DFT results

Formula; Symmetry; Functional; Result
La₂Rh₄ZnP₃; P4̄m2; DFT-r2SCAN; "Im ε_inter at ħω = 3 eV 15; Im ε_inter at ħω = 5 eV 8.2"
RhSb₂ (rhodium diantimonide); Pnnm; DFT-r2SCAN; "Im ε_inter at ħω = 0.5 eV 3.9; Im ε_inter at ħω = 0.75 eV 4.3; Im ε_inter at ħω = 1 eV 9.1; Im ε_inter at ħω = 1.25 eV 13; Im ε_inter at ħω = 1.5 eV 15; Im ε_inter at ħω = 2 eV 14"
La₃Pd₄As₄; Immm; DFT-r2SCAN; "Im ε_inter at ħω = 0.5 eV 31; Im ε_inter at ħω = 0.75 eV 30; Im ε_inter at ħω = 1 eV 23; Im ε_inter at ħω = 1.25 eV 21; Im ε_inter at ħω = 1.5 eV 14; Im ε_inter at ħω = 2 eV 15"
ZrNiZn2; F-43m; DFT-r2SCAN; "Im ε_inter at ħω = 0.5 eV 7.9; Im ε_inter at ħω = 0.75 eV 37; Im ε_inter at ħω = 1 eV 50; Im ε_inter at ħω = 1.25 eV 36; Im ε_inter at ħω = 1.5 eV 29; Im ε_inter at ħω = 2 eV 15"
Nb₂BeGe; P2₁/m; DFT-r2SCAN; "Im ε_inter at ħω = 3 eV 15; Im ε_inter at ħω = 5 eV 8.9"
Fe₂Co₃Si; Cmmm; DFT-r2SCAN; "Im ε_inter at ħω = 0.5 eV 48; Im ε_inter at ħω = 0.75 eV 28; Im ε_inter at ħω = 1 eV 15; Im ε_inter at ħω = 1.25 eV 15; Im ε_inter at ħω = 1.5 eV 23; Im ε_inter at ħω = 2 eV 20"
modderite (cobalt arsenide); -; DFT-r2SCAN; "Im ε_inter at ħω = 3 eV 13; Im ε_inter at ħω = 5 eV 16"
YIrSi; Pnma; DFT-r2SCAN; "Im ε_inter at ħω = 3 eV 13; Im ε_inter at ħω = 5 eV 8.4"
SrMnAs2; P4/nmm; DFT-r2SCAN; "Im ε_inter at ħω = 3 eV 7.7; Im ε_inter at ħω = 5 eV 8.0"
Mg₅Ag₄; I4/mmm; DFT-r2SCAN; "Im ε_inter at ħω = 0.5 eV 86; Im ε_inter at ħω = 0.75 eV 26; Im ε_inter at ħω = 1 eV 13; Im ε_inter at ħω = 1.25 eV 11; Im ε_inter at ħω = 1.5 eV 13; Im ε_inter at ħω = 2 eV 18"
Zr₄P₃S; R3̄m; DFT-r2SCAN; "Im ε_inter at ħω = 3 eV 9.0; Im ε_inter at ħω = 5 eV 8.6"
SrNi₃P₃; Pm3̄n; DFT-r2SCAN; "Im ε_inter at ħω = 3 eV 4.3; Im ε_inter at ħω = 5 eV 6.6"